amorphous SiO2 with 4.1 OH per nm², reaction O-H* + Ru(EtCp)2 → O-Ru(EtCp)* + EtCpH (Ru(EtCp)2 = bis(ethylcyclopentadienyl)ruthenium) at a full inhibitor layer of tris(dimethylamino)(methyl)silane (bound by SiMe(NMe2)3 + H* → SiC5H15N2* + C2H7N; 1.4 per nm²), 1.45 nm² cell, gas at 10 Pa | transition-state theory on ωB97M-V//r²SCAN+rVV10 (remark: not checked against measurements; one patch of a glass that a learned potential made; the product can fall back, so it assumes a further step that takes 1 s; the slab has a lower form; with estimated vibrations) | log10 of the site-normalized net reaction rate in s⁻¹ at 150 °C, with competing channels neglected -24.9 | log10 of the site-normalized net reaction rate in s⁻¹ at 250 °C, with competing channels neglected -20.5 | log10 of the site-normalized net reaction rate in s⁻¹ at 350 °C, with competing channels neglected -17.7
a-Si3N4 with 4.3 NH2/nm² and 4.3 NH/nm², reaction Ru(chd)(CO)3 → Ru(chd)(CO)2* + CO (Ru(chd)(CO)3 = tricarbonyl(1,3-cyclohexadiene)ruthenium) at a full inhibitor layer of acetylacetone (enol) (bound by Hacac + NH2* → C5H7O2* + NH3; 3.4 per nm²), less one molecule per cell,, 1.16 nm² cell, gas at 10 Pa | transition-state theory on HSE06-D3(BJ)//r²SCAN+rVV10 (remark: not checked against measurements; a lower path may exist; from a constrained structure, not a true saddle; its edge-sharing tetrahedra may be unusually reactive; one patch of a glass that a learned potential made; the slab has a lower form; with estimated vibrations) | log10 of the site-normalized net reaction rate in s⁻¹ at 150 °C, with competing channels neglected -22.5 | log10 of the site-normalized net reaction rate in s⁻¹ at 250 °C, with competing channels neglected -18.4 | log10 of the site-normalized net reaction rate in s⁻¹ at 350 °C, with competing channels neglected -15.5
clean W(110) surface, reaction LaCp3 → C15H14La* + H* (by C-H scission; LaCp3 = tris(cyclopentadienyl)lanthanum), 1.13 nm² cell, gas at 10 Pa | transition-state theory on r²SCAN+rVV10 (remark: this method missed its lab check on sticking probabilities; crowded by its periodic images; the adsorbed molecule has a nearly broken bond) | log10 of the site-normalized net reaction rate in s⁻¹ at 150 °C, with competing channels neglected 4.1 | log10 of the site-normalized net reaction rate in s⁻¹ at 250 °C, with competing channels neglected 4.1 | log10 of the site-normalized net reaction rate in s⁻¹ at 350 °C, with competing channels neglected 4.1 | log10 of the site-normalized net reaction rate in s⁻¹ at 450 °C, with competing channels neglected 4.0
amorphous HfO2 film surface with an areal OH density of 6.7/nm², reaction [C4H9S]* + HfI4 → I* + [C4H9S]HfI3 at a full inhibitor layer of butanethiol (bound by BuSH + OH* → C4H9S* + H2O; 3.3 per nm²), 1.19 nm² cell, gas at 10 Pa | transition-state theory on optB88-vdW//r²SCAN+rVV10 (remark: not checked against measurements; from a constrained structure, not a true saddle; in the adsorbed product the ligand only bridges to the surface; one patch of a glass that a learned potential made; with estimated vibrations) | log10 of the site-normalized net reaction rate in s⁻¹ at 150 °C, with competing channels neglected 3.4 | log10 of the site-normalized net reaction rate in s⁻¹ at 250 °C, with competing channels neglected 3.6 | log10 of the site-normalized net reaction rate in s⁻¹ at 350 °C, with competing channels neglected 3.1